Task: estimate the PBE0 result for In₂Al₂PBi₃ (Pmm2) (+2.25% [001]/[100] shear strain).
Answer: theoretical Eg 0.00 eV

Q: What does DFT-PBEsol give for a sheet of TiPtSTe₃?
A: The lattice parameter a is 3.679 Å, the lattice constant b is 6.183 Å, the nearest-neighbor distance averaged over all atoms is 2.531 Å, the thickness t measured between outermost atomic centres is 3.441 Å, the minimum first-shell coordination distance d_min of S is 2.360 Å and the longest S bond length in the first coordination shell is 2.479 Å.